Calculated properties

rhombohedral LiSnI3 (#148), (11-23) surface plane; DFT-r2SCAN; surface energy γ 0.08 J m-2
HfAu (P4/nmm), (001) surface; DFT-PBEsol; surface energy γ 1.59 J m-2
hexagonal HfZr (#187), (20-21) surface plane; DFT-r2SCAN; surface energy γ 2.16 J m-2
trigonal MnFe2Co3 (#164), (10-12) surface plane; DFT-r2SCAN; surface energy γ 2.71 J m-2
orthorhombic ThSn2 (#63), (1 3 0) surface plane; r2SCAN+rVV10; surface energy γ 1.17 J m-2
triclinic Cu2ZnSiSe2S2 (#1), (1 0 0) surface plane; DFT-r2SCAN; surface energy γ 0.49 J m-2
monoclinic Zr6C2N (#12), (0 0 1) surface plane; DFT-r2SCAN; surface energy γ 1.66 J m-2
triclinic Ca4MgAl2Si3O14 (#1), (1 0 1) surface plane; DFT-r2SCAN; surface energy γ 1.23 J m-2
monoclinic Ta4BS5 (#12), (1 0 0) surface plane; DFT-r2SCAN; surface energy γ 0.31 J m-2
monoclinic Sn2TeS (#11), (1 0 1) surface plane; DFT-r2SCAN; surface energy γ 0.20 J m-2
tetragonal Pd5CdP (#123), (0 0 1) surface plane; DFT-r2SCAN; surface energy γ 1.37 J m-2
V3Te (Pm-3n), (210) surface; DFT-r2SCAN; surface energy γ 2.01 J m-2
orthorhombic As2S5 (#56), (0 0 1) surface plane; DFT-r2SCAN; surface energy γ 0.01 J m-2
Y3SnN2 (P63/mmc), (10-11) surface; DFT-r2SCAN; surface energy γ 1.29 J m-2
orthorhombic CoGe2 (#64), (2 0 1) surface plane, without spin polarization; DFT-PBEsol; surface energy γ 1.35 J m-2
rhombohedral AgSb3 (#166), (10-11) surface plane; r2SCAN+rVV10 (remark: perhaps lowered by a distortion); surface energy γ 0.59 J m-2
tetragonal NdPd2Sn2 (#129), (1 1 1) surface plane; DFT-r2SCAN; surface energy γ 1.07 J m-2
cubic Tl3TaSe4 (#217), (1 1 0) surface plane; DFT-r2SCAN; surface energy γ 0.13 J m-2
Co5Al6 (Immm), (011) surface; DFT-r2SCAN; surface energy γ 2.25 J m-2
orthorhombic MgSiN2, (1 1 0) surface plane; DFT-r2SCAN; surface energy γ 2.15 J m-2
PbAlIO6 (P312), (0001) surface; r2SCAN+rVV10 (remark: may be polar); surface energy γ 1.54 J m-2
cubic Sr3Bi5O12 (#230), (1 0 0) surface plane; DFT-r2SCAN (remark: perhaps lowered by a distortion); surface energy γ 0.23 J m-2
orthorhombic Bi2WO6 (#41), (1 1 1) surface plane; r2SCAN+rVV10; surface energy γ 0.87 J m-2
monoclinic Cd2Zn2TeSe3 (#5), (1 1 -1) surface plane; r2SCAN+rVV10; surface energy γ 0.47 J m-2